- Cu3SbTe4 (space group I-42m): AM05 cell volume per atom 27.7 A^3/atom